| formula | case | functional | result |
|---|---|---|---|
| gallium nitride (GaN) | Zn(i), charge state +2 | hybrid DFT (HSE06) | distance between Zn and its 3 nearest N neighbours 2.00 Å; Zn–N bond-stretching stiffness for each of the 3 N atoms closest to Zn 7.3 eV/Å²; distance between Zn and its 3 nearest Ga neighbours 2.37 Å; Zn–Ga bond-stretching stiffness for each of the 3 Ga atoms closest to Zn 7.9 eV/Å²; distance from Zn to each of its 4th through 6th closest Ga neighbors 2.51 Å; k_stretch(Zn–Ga) for the 4th–6th nearest Ga 5.7 eV/Å² |
| indium nitride (InN) | Zn(In), charge state -1 | hybrid DFT (HSE06) | distance between Zn and its 4 nearest N neighbours 2.10 Å; Zn–N bond-stretching stiffness for each of the 4 N atoms closest to Zn 2.9 eV/Å² |